Simulation summary

Q: What does r2SCAN give for iridium substituting for indium in ZnInGaO4 (R3m, no. 160) (ordered host, defect in charge state 0)?
A: The on-site force constant of Ir (softest direction) is 29.6 eV/Å², the on-site force constant of Ir (intermediate direction) is 36.0 eV/Å² and the on-site force constant of Ir (stiffest direction) is 36.0 eV/Å².